Simulation summary

We ran r²SCAN on a (001) slab of Hf1 Hg1 (P2$_1$/m, #11) and found that its work function is 4.14 eV.
When F1 Rb1 (P6$_3$/mmc, #194) is calculated with a fit to the RPA's screening (on r2SCAN's bands), the range-separation parameter μ is 1.33 Å⁻¹.
When the (001) surface of Cs2C2O4 (P21/c) is calculated with r2SCAN+rVV10, the surface energy per unit area is 0.32 J/m2.
We ran r²SCAN on a (110) slab of Au1 Cu4 Th1 (F$\bar{4}$3m, #216) and found that its surface energy per unit area is 1.70 J/m2.
When a (0001) slab of Cu1 Ga6 Rh3 (P3m1, #156) is calculated with r²SCAN, the surface energy per unit area is 1.24 J/m2.
We ran r²SCAN on Bi1 Gd3 O6 (P$\bar{3}$m1, #164) and found that its area-averaged γ of the equilibrium crystal shape (ECS) is 0.56 J/m2, its Wulff area ratio A$_{hkl}$/A$_{total}$ for the dominant form is 59 %, its flatness of the Wulff polyhedron is 2.83, its degree of elongation of the equilibrium particle shape is 1 and its ΔE$_f$ (5 nm particle) is -2.974 eV/atom.
We ran r2SCANh on Ba1 Ge3 Mg5 (Pnma, #62) and found that its cell volume per atom is 22.7 A^3/atom.
When a (100) slab of Ge1 Nb2 Se2 Te2 (P2$_1$/c, #14) is calculated with r2SCAN+rVV10, the surface energy per unit area is 0.14 J/m2.
We ran r²SCAN on Cu1 N26 Ti27 (Fm$\bar{3}$m, #225) (NSP calculation) and found that its cell volume per atom is 9.7 A^3/atom.
We ran r²SCAN on a (100) slab of Mo3 Nb2 O14 (Pm, #6) (remark: may be polar) and found that its surface energy per unit area is 0.89 J/m2.
When Na2Si4O9 (C2/m) is calculated with r²SCAN, the cell volume per atom is 14.1 A^3/atom.
When Hg3 Na16 Te8 (R$\bar{3}$m, #166) is calculated with G0W0 with spin-orbit coupling, the calculated band-gap energy is 2.20 eV.
When Ge2 La5 Te2 (Cmce, #64) is calculated with r2SCAN+rVV10, the magnetic moment is 0.00 μB/atom.
When a Si substitutional on Al in Al2 Hf1 O5 (Cmcm, #63) is calculated with the study of a defect in HSE06 (in r2SCAN's lattice), the defect acceptor ionization energy E$_A$ − E$_V$ calculated with HSE06 is 5.55 eV, the distance of the deepest charge transition level from the closer band edge, calculated with HSE06 is 1.30 eV and the HSE06 dopant donor ionization energy E$_C$ − E$_D$ is 1.30 eV.
When Li2HfN2 (P63mc) is calculated with r²SCAN, the magnetic moment is 0.00 μB/atom.
We ran r²SCAN on a (110) slab of As3 B1 Ga2 (Cmc2$_1$, #36) and found that its surface energy per unit area is 0.69 J/m2.